First-principles data

Compound, Space group, Case, Functional, Remark, top zone-centre optical mode [cm⁻¹]
moncheite (platinum ditelluride), -, under uniaxial strain of +0.5% in the [11-20] direction, DFT (PBEsol), without LO-TO splitting, 170
ordered MgAsS2Br0.5Cl0.5, Cm, -, r2SCAN meta-GGA, without LO-TO splitting, 386
ScZrCoZn, P4mm, sheared by +1.5% between the [001] and [100] axes, DFT (PBEsol), without LO-TO splitting, 239
BaWAs3, C2/m, at 3 GPa, PET-OMAD-S (machine-learned potential), without LO-TO splitting, 295
IrIn6, P4/mmm, +3% biaxial (110) strain at constant perpendicular cell length, PET-MAD-S 1.6 (machine-learned potential), without LO-TO splitting, 152
Na4SrP2, R-3m, -, PET-MAD-S 1.6 (machine-learned potential), without LO-TO splitting, 265
MgTiGa2, P4/mmm, "uniaxial strain ∥ [001]: +1.6%, transverse dimensions constant", PET-OMAD-S (machine-learned potential), without LO-TO splitting, 304
WRu2Ni, P4/mmm, +2% uniaxial strain along [001], HSE06 hybrid DFT, "doubtful: differences from other cells or methods may come from unequal k-meshes, smearings or other settings; without LO-TO splitting", 257
CdSbP, C2, under uniaxial strain of +1% in the [100] direction, B3LYP, without LO-TO splitting, 408
Ni3SnN, Pm-3m, +1.5% isotropic strain within the (111) plane, optB88-vdW, without LO-TO splitting, 473
Cd6HfO8, Fm-3m, at the lattice parameters of Ca6HfO8, HISS, without LO-TO splitting, 622
Zn5STe4, R3m, +2.25% shear strain between [11-20] and [0001], r2SCAN meta-GGA, without LO-TO splitting, 306
CsLiZnTe2, P3m1, -, SevenNet-l3i5 (machine-learned potential), without LO-TO splitting, 288
Ti2W3, R-3m, +2% isotropic strain within the (0001) plane, MACE-MPA-0 (machine-learned potential), without LO-TO splitting, 264
Hf6NiSb2, P-62m, at the lattice parameters of Hf6NiGa2, DFT (PBEsol), without LO-TO splitting, 247
ordered CdGe0.5Si0.5As2, I-4, -, SG4, without LO-TO splitting, 377
TiPdNiAl, F-43m, -, MACE-MPA-0 (machine-learned potential), without LO-TO splitting, 261
NbSi2C3, Imm2, -, PET-OMat-S (machine-learned potential), without LO-TO splitting, 754
Fe3Zn, P-6m2, -, DFT (PBEsol), without LO-TO splitting, 368
PbSnSSe, P2/m, -0.5% uniaxial strain along [100], PET-OMat-S (machine-learned potential), without LO-TO splitting, 195
CaMg2P2, P-3m1, "uniaxial strain ∥ [0001]: -3.6%, transverse dimensions constant", PET-OMat-S (machine-learned potential), without LO-TO splitting, 324
Be4CdTe5, I-4m2, -, HISS, without LO-TO splitting, 531
Sc2HfCu, P4/mmm, -, r2SCAN meta-GGA, without LO-TO splitting, 189
Li2TaNbO6, Imm2, -, r2SCAN meta-GGA, without LO-TO splitting, 970